Simulation summary

According to DFT-r2SCAN, Cr2Ni5Rh (Immm) has a site moments (Rh) of 0.59 μB.